Computed values

## a 3-atom Re cluster on β-Si3N4(10-10) with 4.5 NH2 and 4.5 NH per nm², lowest form found, unreacted with the surface
r2SCAN+rVV10 results
remark: this method missed its lab check; may include a change of the surface itself; rests on an intact structure that is metastable against reacting with the surface; the flat form isn't level
binding energy per atom against isolated adatoms (positive if bound): 2.72 eV
energy to detach one atom as an isolated adatom: 4.14 eV
energy per atom relative to the bulk metal: 4.48 eV
binding energy per atom against free atoms (positive if bound): 3.48 eV

## Ir_2 on Si(100)-(2×1) fully terminated by H at one H per dimer atom, lowest energy found, reactions with the surface allowed
r2SCAN+rVV10 results
remark: this method missed its lab check; an atom lies within the surface; the lowest form lies wholly beneath the top layer; it reacts with the surface, and a lower structure may well be missing
binding energy per atom against isolated adatoms (positive if bound): 0.22 eV

## supported Nb2 cluster on low-cristobalite SiO2(101) covered with OSiMe3 at 2.4 groups/nm² and OH at 2.4 groups/nm², lowest-energy geometry found, no chemical reaction with the support
r2SCAN+rVV10 results
remark: this method missed its lab check; an atom lies within the surface; may include a change of the surface itself; rests on an intact structure that is metastable against reacting with the surface; the flat form isn't level
binding energy per atom against isolated adatoms (positive if bound): 1.50 eV
energy to detach one atom as an isolated adatom: 3.01 eV

## GaAs(110)-supported Sb_5 cluster (bare support), lowest-energy geometry found, no chemical reaction with the support
r2SCAN+rVV10 results
remark: this method missed its lab check
binding energy per atom against isolated adatoms (positive if bound): 0.84 eV
energy to detach one atom as an isolated adatom: 0.60 eV
binding energy per atom against free atoms (positive if bound): 2.75 eV
energy to split into adsorbed clusters of 3 and 2 atoms: 1.48 eV

## clean distorted cubic TaN(100) surface with an adsorbed Zn_6 cluster, lowest-energy geometry found, no chemical reaction with the support
r2SCAN+rVV10 results
remark: this method missed its lab check; a larger cell may hold a lower, longer shape; the slab's magnetism may be an artefact; a soft, vacancy-free slab, unlike the real crystal
binding energy per atom against isolated adatoms (positive if bound): 0.46 eV
energy to detach one atom as an isolated adatom: 0.65 eV
energy per atom relative to the bulk metal: 0.42 eV
binding energy per atom against free atoms (positive if bound): 1.27 eV
energy to split into adsorbed clusters of 4 and 2 atoms: 1.24 eV
energy to split into adsorbed clusters of 3 and 3 atoms: 1.02 eV

## Au_5 on W(110)-(2×1)-O (0.5 ML, threefold hollow sites), lowest-energy geometry found, no chemical reaction with the support
r2SCAN+rVV10 results
remark: this method missed its lab check; a larger cell may hold a lower, longer shape
binding energy per atom against isolated adatoms (positive if bound): -0.08 eV
energy to detach one atom as an isolated adatom: -0.34 eV
energy per atom relative to the bulk metal: 0.41 eV
binding energy per atom against free atoms (positive if bound): 3.41 eV
energy to split into adsorbed clusters of 3 and 2 atoms: -1.01 eV